Computed values

According to r²SCAN+SOC, the (100) surface of LaTiAlGe$_2$ in I$\bar{4}$m2 (film thickness 8.1 Å) has an average DOS within approximately ±0.2 eV of the Fermi level of 0.732 states/eV per atom.
According to PBEsol, the (11$\bar{2}$0) surface of Cu$_6$InSn in P$\bar{6}$m2 (film thickness 13.6 Å) has an average DOS within approximately ±0.2 eV of the Fermi level of 0.346 states/eV per atom.
At the r²SCAN+SOC level, the (11$\bar{2}$0) surface of BaRh$_2$Zn in R$\bar{3}$m (film thickness 6.6 Å) shows an average DOS within approximately ±0.2 eV of the Fermi level of 0.850 states/eV per atom.
According to r²SCAN+rVV10, the (10$\bar{1}$0) surface of Sc$_2$Rh$_4$ZnSn in R$\bar{3}$m (film thickness 3.8 Å) has an average DOS within approximately ±0.2 eV of the Fermi level of 0.430 states/eV per atom.
At the r²SCAN level, the (100) surface of Mg$_6$AuGa in I4/mmm (film thickness 9.8 Å) shows an average DOS within approximately ±0.2 eV of the Fermi level of 0.336 states/eV per atom.
According to r²SCAN+SOC, the (100) surface of ThRuSi3 in I4mm (8.4 Å film) has an average DOS within approximately ±0.2 eV of the Fermi level of 0.495 states/eV per atom.
According to rev-vdW-DF2, the (110) surface of VIr2Zn in P4/mmm (3.9 Å film) has an average DOS within approximately ±0.2 eV of the Fermi level of 0.768 states/eV per atom.
According to PBEsol, the (110) surface of Mg$_4$ZrZn$_5$ in P4/mmm (film thickness 6.8 Å) (remark: doubtful) has an average DOS within approximately ±0.2 eV of the Fermi level of 0.539 states/eV per atom.
At the HSE06 level, the (010) surface of InAuNiSn in C2/m (film thickness 6.2 Å) shows an average DOS within approximately ±0.2 eV of the Fermi level of 0.379 states/eV per atom.
According to HISS, a slab cut parallel to the (001) plane of Co$_2$Pt (about 11 Å thick, with rhodium in place of the outermost cobalt) (remark: doubtful: the cells may be in different spin or electronic states, so their differences needn't come from the stated change) has an average DOS within approximately ±0.2 eV of the Fermi level of 0.274 states/eV per atom, a spin polarization P close to the Fermi level of -31.02 % and a highest spin magnetic moment among all atomic sites of 2.315 Bohr magnetons.
At the HSE06 level, W4Mo3 in C2/m shows an average DOS within approximately ±0.2 eV of the Fermi level of 0.365 states/eV per atom.
According to LDA, the (100) surface of MoGeSi in P4/nmm (film thickness 3.4 Å) has an average DOS within approximately ±0.2 eV of the Fermi level of 0.315 states/eV per atom.
According to r²SCAN, the (11$\bar{2}$0) surface of Ti$_2$AgCu$_3$ in P3m1 (film thickness 8.1 Å) has an average DOS within approximately ±0.2 eV of the Fermi level of 0.800 states/eV per atom.
According to HISS, the (100) surface of BaPdSi$_3$ in I4mm (film thickness 4.4 Å) has an average DOS within approximately ±0.2 eV of the Fermi level of 0.419 states/eV per atom.
According to HSE06, the (100) surface of Ta$_3$Pd in Cmmm (film thickness 3.4 Å) has an average DOS within approximately ±0.2 eV of the Fermi level of 0.715 states/eV per atom.
At the r²SCAN level, ScRuNiZn in F$\bar{4}$3m shows an average DOS within approximately ±0.2 eV of the Fermi level of 0.627 states/eV per atom and an average v$_F$ of 4.434 10⁵ m/s.
At the r²SCAN level, the (110) surface of RuPt$_8$ in I4/mmm (film thickness 5.9 Å) shows an average DOS within approximately ±0.2 eV of the Fermi level of 1.505 states/eV per atom.
According to HSE03, the (10$\bar{1}$0) surface of GdCuCd in P$\bar{6}$2m (film thickness 6.4 Å) has an average DOS within approximately ±0.2 eV of the Fermi level of 0.745 states/eV per atom, a spin polarization P close to the Fermi level of 31.61 % and a highest spin magnetic moment among all atomic sites of 7.441 Bohr magnetons.
According to PBEsol, the (100) surface of Mg$_2$Ru$_2$P in P4/mbm (film thickness 9.0 Å) has an average DOS within approximately ±0.2 eV of the Fermi level of 0.486 states/eV per atom.
At the PBEsol level, FeRhPd in P4/nmm shows an average DOS within approximately ±0.2 eV of the Fermi level of 1.068 states/eV per atom, a spin polarization P close to the Fermi level of 2.18 % and a highest spin magnetic moment among all atomic sites of 2.794 Bohr magnetons.
At the HSEsol level, the (10$\bar{1}$0) surface of Ta$_2$Fe$_3$Ga in P6$_3$/mmc (film thickness 4.2 Å) shows an average DOS within approximately ±0.2 eV of the Fermi level of 0.450 states/eV per atom, a spin polarization P close to the Fermi level of 4.56 % and a highest spin magnetic moment among all atomic sites of 3.454 Bohr magnetons.
At the HSE06 level, the (110) surface of inverse Heusler Fe$_2$CoAl (film thickness 9.9 Å) shows an average DOS within approximately ±0.2 eV of the Fermi level of 0.275 states/eV per atom, a spin polarization P close to the Fermi level of 6.61 % and a highest spin magnetic moment among all atomic sites of 3.110 Bohr magnetons.
According to r²SCAN, ScCo$_2$BSi in I4mm has an average DOS within approximately ±0.2 eV of the Fermi level of 0.364 states/eV per atom.
According to r²SCAN+rVV10, a 2D form of Ti$_2$STe$_3$ in Pm (number of layers: 2) has an average DOS within approximately ±0.2 eV of the Fermi level of 0.332 states/eV per atom.
At the LDA level, the (11$\bar{2}$0) surface of Sc$_4$InC$_2$S in P$\bar{6}$m2 (film thickness 5.0 Å) shows an average DOS within approximately ±0.2 eV of the Fermi level of 0.487 states/eV per atom.
According to rev-vdW-DF2, a 2D form of HfTaTi$_2$Se$_8$ in C2/m (number of layers: 2) has an average DOS within approximately ±0.2 eV of the Fermi level of 0.405 states/eV per atom.
At the HSE06 level, the (110) surface of WFe$_2$Al in P4/mmm (film thickness 8.1 Å) shows an average DOS within approximately ±0.2 eV of the Fermi level of 0.251 states/eV per atom.
According to PBEsol, a slab cut parallel to the (10$\bar{1}$0) plane of Rh$_2$In$_2$Sn (film thickness ~8 Å, plane indexed on the ordered lattice, Ga replacing the outermost In atoms) has an average DOS within approximately ±0.2 eV of the Fermi level of 0.502 states/eV per atom.
At the r²SCAN level, the (101) surface of Co$_5$BSi$_2$ in I4/mcm (film thickness 7.7 Å) shows an average DOS within approximately ±0.2 eV of the Fermi level of 0.456 states/eV per atom, a spin polarization P close to the Fermi level of -28.20 % and a highest spin magnetic moment among all atomic sites of 1.520 Bohr magnetons.
At the r²SCAN+rVV10 level, the (11$\bar{2}$0) surface of Co$_2$AgAl in P$\bar{6}$m2 (film thickness 4.0 Å) shows an average DOS within approximately ±0.2 eV of the Fermi level of 0.473 states/eV per atom and a highest spin magnetic moment among all atomic sites of 1.916 Bohr magnetons.
According to AM05, the (010) surface of HfNb2MoC4 in C2/m (7.9 Å film) has an average DOS within approximately ±0.2 eV of the Fermi level of 0.514 states/eV per atom.
At the PBEsol level, the (010) surface of Ag$_2$Te$_2$S in C2/m (film thickness 6.4 Å) (remark: doubtful) shows an average DOS within approximately ±0.2 eV of the Fermi level of 0.407 states/eV per atom.